DFT results

1. surface reaction CHC(CH)N(a) → CHCCH(a) + N(a) on the Si termination of CoSi₂(111) in the presence of 16.1 preadsorbed Si atoms per nm², periodic surface cell of 1.12 square nanometres: RPBE//rev-vdW-DF2 (remark: the surface itself rearranges; the products may have a lower form, or attract) reverse barrier height, Eb,rev, from products at infinite separation on the surface 1.25 eV
2. Si, Hf substitutional: hybrid DFT (HSE06) (remark: not converged with the cell's size; spin-orbit coupling matters here, and is left out; less sure for a partly filled d or f shell; a charge may not be stable) charge-state transition level (2+/+) referenced to the VBM 0.01 eV, charge-state transition level (2+/+) under the CBM 1.13 eV, charge-state transition level (+/0) referenced to the VBM 0.14 eV, charge-state transition level (+/0) under the CBM 1.01 eV
3. InGaZnO₄ with an amorphous structure, O atom (bonded to 1 In, 1 Ga and 2 Zn; 3.23 Å from the defect) at an O vacancy holding one H (charge -1; as H on metal; the missing O was bonded to 1 In, 1 Ga and 1 Zn; nearest metals In at 1.5 Å, Ga at 1.6 Å, Ga at 2.6 Å, Ga at 3.5 Å and Ga at 3.6 Å): HSE06 on r²SCAN geometries (remark: such values missed their lab check; a learned potential made the glass; the structure isn't a minimum in HSE06; metals trap two of the electrons, and in HSE06 such forms are almost never as stable as charge +1) NQCC C_Q for ¹⁷O -2.41 MHz
4. gas-phase protolysis MoO2Br2 + CH3CH(CH3)OH → MoO2(CH3CH(CH3)O)Br + HBr: CCSD(T)//ωB97X-D3(BJ) (remark: the same calculation in ωB97M-V missed its lab check on transition metals' reaction enthalpies) ΔrH(298 K) 2.3 kJ/mol